Calculated properties

When rhombohedral Fe1 Na1 O6 Y2 (space group R-3) ([0001] axis strained uniaxially by +1.5%) is calculated with r2SCAN, the hole mass (harmonic mean over directions) is 3.620 m_e, the largest spin moment on one atom is 2.606 μB, the energy relative to the unstrained cell is 1.133 meV/atom and the uniaxial stress, positive in tension is 2.349 GPa.
When orthorhombic Hf1 N4 Si2 (space group Imma) is calculated with r²SCAN+rVV10 (remark: doubtful), the hole mass (harmonic mean over directions) is 0.689 m_e.